{"compound": "monoclinic ZrO2", "space_group": "P2_1/c, no. 14", "system": "Y_Zr–F_O center, charge -1, spin 1/2, on the O site with 3 Zr at a mean 2.09 Å, about C1 symmetry, nucleus: Zr with 7 O at 2.08 to 2.26 Å, 3.24 Å from the atom with the most spin", "method": "PBEsol on HSE06 geometries", "remark": "hardly checked against measurements for such a metal; the orbital term is left out, and may be large; the isotropic part lacks core polarization", "axial ⁹¹Zr hyperfine coupling b (A∥ = a + 2b) [MHz]": -6.14}
{"compound": "ordered Hf0.5Zr0.5O2", "space_group": "Pc, no. 7", "system": "Y_Hf–Sr_Hf center, polar orthorhombic phase, Hf and Zr in alternate (001) planes, charge 0, spin 1/2, about C1 symmetry, nucleus: Zr with 7 O at 2.08 to 2.30 Å, 2.11 Å from the atom with the most spin", "method": "DD-PBE0 on HSE06 geometries", "remark": "a lower, rearranged state exists; the isotropic part lacks core polarization", "axial ⁹¹Zr hyperfine coupling b (A∥ = a + 2b) [MHz]": 0.37}